DFT results

formula & space group & system & functional & remark & result & experiment \\
\hline
langasite-type Sr3Fe3Si2NbO14 & - & magnetic moments in a 120° arrangement & HSE06 & - & calculated smallest direct gap 4.276 eV; energy relative to the parallel start -23.34 meV per Fe atom & - \\
In3PAsSb & Pm & - & HSE06 & - & calculated band gap 0.16 eV & - \\
Ge2SiC & R-3m & at a pressure of 1 GPa & MS0 & - & density of states within about 0.2 eV of the Fermi level 0.158 states/eV per atom & - \\
CaLa2IrO6 & R-3 & - & LDA & - & density of states within about 0.2 eV of the Fermi level 0.544 states/eV per atom; spin polarisation near the Fermi level -70.00 %; largest spin moment on one atom 0.628 μB & - \\
CuO2F & C222_1 & (001) plane strained biaxially by -3% & r2SCAN+D3(BJ) & - & lattice constant b 6.095 Å; lattice constant c 4.715 Å; density 4.795 g/cm³; mean distance to the nearest neighbour 1.595 Å; shortest distance from F to its first shell of neighbours 1.892 Å; longest distance from F to its first shell of neighbours 1.892 Å & - \\
Mn2PdAl3 & P4/mmm & spin-restricted & LDA & - & density of states within about 0.4 eV of the Fermi level 1.068 states/eV per atom & - \\
Ba2LaSbO6 & Fm-3m & same cell size and shape as Ba2DySbO6 & PBEsol & doubtful & hole mass (harmonic mean over directions) 1.139 m_e & - \\
MgCu2PbSe4 & I-4 & - & r2SCAN & - & density 5.635 g/cm³; mean distance to the nearest neighbour 2.474 Å; lattice constant a 5.828 Å; lattice constant c 11.70 Å; mean distance from the Pb site to its 4 nearest neighbours 2.731 Å & - \\
PdCo2Pt5Ni2 & P2/m & - & r2SCAN & - & longitudinal speed of sound in a polycrystal 4.621 km/s; transverse speed of sound in a polycrystal 2.357 km/s; elastic Debye temperature 328.9 K & - \\
HfZr3P4 & P3m1 & - & PBEsol & - & density of states within about 0.4 eV of the Fermi level 0.290 states/eV per atom; energy relative to the P-3m1 order -0.830 meV/atom & - \\
Nb2Re2S5Te3 & P3m1 & (0001) plane strained biaxially by -1% & BEEF-vdW & - & density of states within about 0.4 eV of the Fermi level 0.765 states/eV per atom; energy relative to the unstrained cell 1.494 meV/atom; mean in-plane stress, positive in tension -1.087 GPa & - \\
Kr & Fm-3m & - & SCAN & - & mean electron effective mass 0.52 electron masses & Kr (solid, Fm-3m): electron mass = 0.5 m_e (from Wannier series of methyl iodide impurity, impurity absorption spectra) \\